{"compound": "RbAg₄Cu₃F₁₂", "space_group": "#204", "method": "r2SCAN+U", "⟨q_Bader⟩(Rb) [e]": 0.91, "⟨q_Bader⟩(Ag) [e]": 0.93, "⟨q_Bader⟩(Cu) [e]": 1.37, "⟨q_Bader⟩(F) [e]": -0.73}
{"compound": "Sb₂Te", "space_group": "#63", "method": "r2SCAN+rVV10", "maximum ρλ over the transport axes [×10⁻¹⁶ Ω m²]": 13.6}